Simulation summary

C16 Al2Cu, substitutional Ni impurity at the Al site, x_Ni = 25%
functional: HSE06 hybrid DFT
density of states N(E) averaged over approximately EF ± 0.4 eV: 0.308 states/eV per atom

CaMg5Sc4 in P4/mmm, neutral Mg vacancy (site 3 of 3), 40-atom cell
functional: HSE06 hybrid DFT
density of states N(E) averaged over approximately EF ± 0.4 eV: 0.787 states/eV per atom

tetragonal NiCu2Al in I-4m2, neutral vacant Cu site (site 1 of 2), 32-atom simulation cell
functional: HSE06 hybrid DFT
density of states N(E) averaged over approximately EF ± 0.4 eV: 0.309 states/eV per atom

monoclinic Y3Ni8Ga in Cm
functional: r2SCAN+SOC
density of states N(E) averaged over approximately EF ± 0.4 eV: 0.746 states/eV per atom

C15 TiCr2, substitutional Ta impurity at the Ti site, 1 out of 8
functional: DFT (PBEsol)
density of states N(E) averaged over approximately EF ± 0.4 eV: 0.640 states/eV per atom

BaMgAgGe2 in I-4m2
functional: GAM
density of states N(E) averaged over approximately EF ± 0.4 eV: 0.329 states/eV per atom

monoclinic Pd13Pt2Au18 in C2, well-separated dopants
functional: HSE06 hybrid DFT
density of states N(E) averaged over approximately EF ± 0.4 eV: 0.410 states/eV per atom

orthorhombic Hf2Nb2CN2 in Imm2
functional: BEEF-vdW
density of states N(E) averaged over approximately EF ± 0.4 eV: 0.427 states/eV per atom

trigonal Pt7Cu2 in P-31m, substitutional Ag impurity at the Cu site, 1 out of 6
functional: DFT-LDA
density of states N(E) averaged over approximately EF ± 0.4 eV: 1.109 states/eV per atom

trigonal NbSnPtS6 in P3m1
functional: r2SCAN meta-GGA
density of states N(E) averaged over approximately EF ± 0.4 eV: 0.218 states/eV per atom

monoclinic Pt7Cu5 in C2, substitutional Au impurity at the Pt site (site 3 of 5), 1 out of 21
functional: HSE03
density of states N(E) averaged over approximately EF ± 0.4 eV: 0.606 states/eV per atom

monoclinic Ta3V2S8 in C2/m
functional: SCAN+rVV10
density of states N(E) averaged over approximately EF ± 0.4 eV: 0.387 states/eV per atom
degree of spin polarisation around EF: -9.94 %
maximum site-projected spin moment: 2.035 μ_B